Compound	Symmetry	System	Method	Remark	Result
cubic ordered AlSb₀.₇₅As₀.₂₅	P4̄3m	Si dopant on a Sb site (SiSb), alloy with ordered site occupancies, growth conditions best suited to forming the defect, μ_Si − μ_Si(elemental) = 0 eV, μ_Sb − μ_Sb(elemental) = -0.48 eV	r²SCAN+rVV10 with HSE06 band edges	not checked against measurements	formation energy with Fermi level at valence band top (charge 0) 1.17 eV; formation energy with Fermi level at valence band top (charge -1) 1.26 eV; formation energy with Fermi level in mid gap 0.55 eV
Si2CN4	Aea2	Au on C's site, with the pure elements as reservoirs	DFT-HSE06	not checked against measurements	formation energy with Fermi level at valence band top (charge 0) 6.72 eV; formation energy with Fermi level at valence band top (charge -1) 8.74 eV; formation energy with Fermi level at valence band top (charge -2) 11.98 eV; formation energy with Fermi level at valence band top (charge -3) 15.62 eV
orthorhombic ordered Mg₀.₅Zn₀.₅O	Pmc2₁	Nb dopant on a Mg site (NbMg), alloy with ordered site occupancies, growth conditions best suited to forming the defect, μ_Nb − μ_Nb(elemental) = -2.41 eV, μ_Mg − μ_Mg(elemental) = -2.66 eV	r²SCAN with HSE06 band edges	the host itself is unstable; the chemical potentials are unsure; not checked against measurements	formation energy with Fermi level at valence band top (charge +1) -0.03 eV
cubic O₃Y₂	-	Ir dopant on an Y site (IrY), Wyckoff 8a site with 6 O neighbours, mean distance 2.28 Å, under the most favourable growth conditions, Δμ_Ir = 0 eV and Δμ_Y = -7.44 eV relative to the elemental phases	r²SCAN with HSE06 band edges	not checked against measurements	formation energy with Fermi level at valence band top (charge -3) 14.84 eV
Ga7AlAs8	F-43m	interstitial Si, an ordered alloy, in the growth that favours it most, with chemical potentials relative to the elements of 0 eV for Si	r²SCAN with HSE06 band edges	a lower state may be missing; not checked against measurements	formation energy with Fermi level at valence band top (charge +3) 2.80 eV; formation energy with Fermi level at valence band top (charge +2) 2.60 eV; formation energy with Fermi level at valence band top (charge +1) 3.52 eV; formation energy with Fermi level at valence band top (charge 0) 4.26 eV; formation energy with Fermi level in mid gap 4.08 eV
monoclinic ordered In₀.₁₂₅Al₀.₈₇₅N	Cm	Cd dopant on an Al site (CdAl), alloy with ordered site occupancy, 2a crystallographic site with 4 adjacent nitrogen atoms, 1.91 Å away on average, μi set to the energy per atom of each pure element	DFT-HSE06	not checked against measurements	formation energy with Fermi level at valence band top (charge +1) 5.90 eV
ordered Hf₀.₅Zr₀.₅O₂	Cmmm	Ca dopant on a Zr site (CaZr), under the most favourable growth conditions for the dopant, Δμ_Ca = -5.74 eV and Δμ_Zr = -9.04 eV relative to the elemental phases	r²SCAN with HSE06 band edges + a polaron self-interaction correction	the host itself is unstable; the chemical potentials are unsure; not checked against measurements	formation energy with Fermi level at valence band top (charge -1) 4.45 eV
cubic ordered In₀.₂₅Al₀.₇₅As	P4̄3m	Zn interstitial (Znᵢ), ordered alloy, at the chemical-potential limit that minimizes the defect formation energy, μ_Zn = 0 eV referenced to the element	r²SCAN with HSE06 band edges	a lower state may be missing; not checked against measurements	formation energy with Fermi level at valence band top (charge +2) -0.09 eV; formation energy with Fermi level at valence band top (charge +1) 1.36 eV; formation energy with Fermi level at valence band top (charge 0) 2.55 eV; formation energy with Fermi level in mid gap 2.06 eV
cubic La2O3	Ia-3	Ca on La's site, on the 24d site with 6 O neighbours at a mean 2.45 Å, in the growth that favours it most, with chemical potentials relative to the elements of -5.31 eV for Ca and -7.53 eV for La	r²SCAN with HSE06 band edges	not checked against measurements	formation energy with Fermi level at valence band top (charge +1) 0.82 eV; formation energy with Fermi level at valence band top (charge -1) 2.58 eV; formation energy with Fermi level in mid gap 0.12 eV
1T-HfS₂	P3̄m1	Mo dopant on a Hf site (MoHf), under the most favourable growth conditions for the dopant, Δμ_Mo = -2.67 eV and Δμ_Hf = -5.1 eV relative to the elemental phases	r²SCAN+rVV10 with HSE06 band edges	a lower state may be missing; not checked against measurements	formation energy with Fermi level at valence band top (charge -2) 5.06 eV
hafnon (HfO₄Si)	-	K dopant on a Si site (KSi), chemical potentials referenced to the elemental phases	DFT-HSE06	not checked against measurements	formation energy with Fermi level at valence band top (charge -1) 15.43 eV; formation energy with Fermi level at valence band top (charge -3) 21.98 eV
ferroelectric LiNbO3	R3c	Se on O's site, in the growth that favours it most, with chemical potentials relative to the elements of -0.1 eV for Se and -3.02 eV for O	r²SCAN with HSE06 band edges	not checked against measurements	formation energy with Fermi level at valence band top (charge +4) -7.81 eV; formation energy with Fermi level at valence band top (charge +3) -4.92 eV; formation energy with Fermi level at valence band top (charge +2) -3.09 eV; formation energy with Fermi level at valence band top (charge +1) -0.04 eV; formation energy with Fermi level at valence band top (charge 0) 2.62 eV; formation energy with Fermi level in mid gap 1.94 eV